DFT results

Compound, Symmetry, Case, Method, Remark, Result
zircon (O₄SiZr), -, "P incorporated on the Si sublattice (P_Si), net spin 1 μB at charge -2 and 0 μB at charge -3, in a metastable form at charge -3", hybrid DFT (HSE06), "one charge is never the lowest (negative U); such barriers missed their lab check, and real ones can be far lower", "ΔEb for electron capture, q = -2 (classical, from potential energy curves along the configuration coordinate) 0.18 eV; non-radiative electron-capture barrier by Marcus theory, starting from charge state -2 0.16 eV"
o-HfO₂, Pca2₁, "C incorporated on the O sublattice (C_O), on the O site with 4 Hf neighbours at a mean 2.18 Å, net spin 0 μB at charge +6 and 1 μB at charge +5, in a metastable form at charge +5", DD-r²SCAN, "it has rearranged away from the named sites; one charge is never the lowest (negative U); an unsure charge correction; a lower structure may be missing; from an extrapolated curve; such barriers missed their lab check, and real ones can be far lower", "ΔEb for electron capture, q = +6 (classical, from potential energy curves along the configuration coordinate) 0.39 eV"
alpha-quartz O₂Si, -, "vacancy–Zr complex (V_Si–Zr_Si), net spin 1 μB at charge -1 and 0 μB at charge -2", hybrid DFT (HSE06), "the same atoms are lower as another defect; it has rearranged away from the named sites; such barriers missed their lab check, and real ones can be far lower", "ΔEb for electron capture, q = -1 (classical, from potential energy curves along the configuration coordinate) 0.42 eV; non-radiative electron-capture barrier by Marcus theory, starting from charge state -1 0.46 eV; Marcus-theory energy barrier to hole capture, initial charge -2 1.04 eV"
β-Ga2O3, C2/m, "C on O's site next to a vacancy of O, on the O site with 3 Ga neighbours at a mean 1.91 Å and the O site with 4 Ga neighbours at a mean 2.01 Å, net spin 0 μB at charge 0 and 1 μB at charge -1", HISS, "one charge is never the lowest (negative U); one vibration describes it poorly; such barriers missed their lab check, and real ones can be far lower", "ΔEb for electron capture, q = 0 (classical, from potential energy curves along the configuration coordinate) 0.37 eV"
InGaZnO4, P2/m, "Li on Zn's site next to Li on Zn's site, with its cations ordered, net spin 1 μB at charge +1 and 0 μB at charge 0", HISS, "such barriers missed their lab check, and real ones can be far lower", "ΔEb for electron capture, q = +1 (classical, from potential energy curves along the configuration coordinate) 0.65 eV"
CaF₂, Fm3̄m, "missing Ca atom (V_Ca), net spin 1 μB at charge -1 and 0 μB at charge -2", HISS, "one vibration describes it poorly; from an extrapolated curve; such barriers missed their lab check, and real ones can be far lower", "Eb,p (classical, CC diagram, q = -2 before capture) 0.09 eV"
bixbyite In2O3, Ia-3, "N on O's site next to a vacancy of In, on the In site with 6 O neighbours at a mean 2.19 Å, net spin 1 μB at charge +3 and 0 μB at charge +2", HISS, "it has rearranged away from the named sites; one charge is never the lowest (negative U); the same atoms are lower as another defect; the host also self-traps holes; such barriers missed their lab check, and real ones can be far lower", "Eb,p (classical, CC diagram, q = +2 before capture) 0.03 eV; Marcus-theory energy barrier to hole capture, initial charge +2 0.03 eV"
MgO, -, "missing Mg atom (V_Mg), net spin 2 μB at charge 0 and 1 μB at charge -1", hybrid DFT (HSE06), "the carrier changes its orbital on the way; from an extrapolated curve; such barriers missed their lab check, and real ones can be far lower", "Eb,p (classical, CC diagram, q = -1 before capture) 0.03 eV; Marcus-theory energy barrier to hole capture, initial charge -1 0.03 eV"
zinc-blende GaP, F-43m, "interstitial Ga, net spin 1 μB at charge +2 and 0 μB at charge +1, in a metastable form at charge +1", HISS, "such barriers missed their lab check, and real ones can be far lower", "Eb,p (classical, CC diagram, q = +1 before capture) 0.77 eV; Marcus-theory energy barrier to hole capture, initial charge +1 0.94 eV"
Si, -, "Cr–C complex (Crᵢ–C_Si), net spin 5 μB at charge +1 and 4 μB at charge 0, in a metastable form at charge +1", hybrid DFT (HSE06), "the pair isn't bound at some charges; the carrier changes its orbital on the way; such barriers missed their lab check, and real ones can be far lower", "Eb,p (classical, CC diagram, q = 0 before capture) 0.00 eV"
wurtzite GaN, P63mc, "Be on Ga's site next to Mg on Ga's site, net spin 1 μB at charge -1 and 0 μB at charge -2", DD-r²SCAN, "the pair isn't bound at some charges; such barriers missed their lab check, and real ones can be far lower", "ΔEb for electron capture, q = -1 (classical, from potential energy curves along the configuration coordinate) 0.90 eV"
rhombohedral LaAlO3, R-3c, "vacancy of Al, net spin 0 μB at charge -1 and 1 μB at charge -2", hybrid DFT (HSE06), "one charge is never the lowest (negative U); one vibration describes it poorly; from an extrapolated curve; such barriers missed their lab check, and real ones can be far lower", "ΔEb for electron capture, q = -1 (classical, from potential energy curves along the configuration coordinate) 0.05 eV; Eb,p (classical, CC diagram, q = -2 before capture) 0.39 eV"
monoclinic ZrO2, P21/c, "Pb on Zr's site, net spin 0 μB at charge 0 and 1 μB at charge -1", DFT (r2SCAN), "one charge is never the lowest (negative U); such barriers missed their lab check, and real ones can be far lower", "ΔEb for electron capture, q = 0 (classical, from potential energy curves along the configuration coordinate) 0.13 eV; non-radiative electron-capture barrier by Marcus theory, starting from charge state 0 0.11 eV"
β-N₄Si₃, -, "H–C complex (Hᵢ–C_N), on the N site with 3 Si neighbours at a mean 1.74 Å, net spin 1 μB at charge -1 and 0 μB at charge -2, in a metastable form at charge -1", DFT (r2SCAN), "one charge is never the lowest (negative U); the pair isn't bound at some charges; one vibration describes it poorly; such barriers missed their lab check, and real ones can be far lower", "ΔEb for electron capture, q = -1 (classical, from potential energy curves along the configuration coordinate) 0.18 eV"
hexagonal La2O3, P-3m1, "Co on La's site, net spin 3 μB at charge -1 and 2 μB at charge -2, in a metastable form at charge -2", hybrid DFT (HSE06), "it has rearranged away from the named sites; the carrier changes its orbital on the way; a real capture probably passes through an excited state; one vibration describes it poorly; from an extrapolated curve; such barriers missed their lab check, and real ones can be far lower", "ΔEb for electron capture, q = -1 (classical, from potential energy curves along the configuration coordinate) 0.06 eV; non-radiative electron-capture barrier by Marcus theory, starting from charge state -1 0.04 eV"
cubic O₃Y₂, -, "Al incorporated on the Y sublattice (Al_Y), on the Y site with 6 O neighbours at a mean 2.28 Å, net spin 0 μB at charge 0 and 1 μB at charge -1", DFT (r2SCAN), "the carrier changes its orbital on the way; the host also self-traps holes; such barriers missed their lab check, and real ones can be far lower", "Eb,p (classical, CC diagram, q = -1 before capture) 2.46 eV"